Simulation summary

1. Ta2Ba3RaO9 [#164]: r2SCAN formation energy -3.17 eV per atom
2. Mn3F8 [C2]: r2SCAN+U formation energy -2.78 eV per atom
3. HgBaSe2 [#58]: r2SCAN+rVV10 formation energy -1.31 eV per atom
4. MnLaB4C [#65]: r2SCAN formation energy -0.36 eV per atom
5. chalcopyrite CuBS2: r2SCAN formation energy -0.45 eV per atom
6. Eu2SiO4 [P-3m1]: r2SCAN formation energy -3.12 eV per atom
7. GaNa5O4 [#115]: r2SCAN formation energy -1.66 eV per atom
8. Cs3Rb3Au2(N3)4 [P2/m]: r2SCAN+rVV10 formation energy -0.23 eV per atom
9. Cs2AgAuCl6 [Fm-3m]: r2SCAN+rVV10 formation energy -1.35 eV per atom
10. ScFeO3 [#62]: r2SCAN+rVV10 formation energy -2.79 eV per atom
11. LiCaBi [F-43m]: r2SCANh formation energy -0.90 eV per atom
12. NeHg2Cl4 [#82]: r2SCAN+rVV10 formation energy -0.64 eV per atom
13. Ga3Hf2 [#43]: PBE formation energy -0.49 eV per atom
14. ScCu2LuS4 [#6]: r2SCAN formation energy -1.52 eV per atom
15. LuLi4As2 [#166]: r2SCAN+rVV10 formation energy -0.91 eV per atom
16. Li2BeH4 (lithium tetrahydroberyllate) [#227]: r2SCAN formation energy -0.21 eV per atom
17. BeIrNi [#107]: r2SCAN formation energy -0.26 eV per atom
18. RbNi(SeH)Se [Fmm2]: r2SCAN+rVV10 formation energy -0.54 eV per atom
19. SnTiTe [#129]: r2SCAN formation energy -0.44 eV per atom
20. MnCu3O4 [#131]: r2SCAN+U formation energy -1.07 eV per atom
21. TiRaO3 [#28]: r2SCANh formation energy -3.21 eV per atom
22. C15 Ni2Hf: r2SCAN formation energy -0.46 eV per atom
23. MoBeN2 [#58]: r2SCAN formation energy -0.90 eV per atom
24. PtBa3S5 [#193]: r2SCAN+rVV10 formation energy -1.65 eV per atom
25. Ti2O3 (titanium sesquioxide) [#71]: r2SCAN+U+rVV10 formation energy -3.15 eV per atom; vs experimental value: Ti2O3 (R-3c): formation enthalpy -1519 kJ/mol (298 K)
26. FeC2N2 [#136]: r2SCAN+rVV10 formation energy 0.38 eV per atom
27. AgHgGaSe3 [C2221]: r2SCAN formation energy -0.44 eV per atom
28. ReB [#187]: r2SCAN formation energy -0.32 eV per atom
29. Fe2OsO6 [P-31m]: r2SCAN+U formation energy -1.44 eV per atom
30. Mn2LuS4 [#227]: r2SCAN formation energy -1.30 eV per atom
31. Sn2Ni3 [#62]: PBE formation energy -0.25 eV per atom; vs experimental value: Sn2Ni3 (γ): formation enthalpy -192.3 kJ/mol
32. CaAl2O7B2 [#167]: HSE06 formation energy -2.97 eV per atom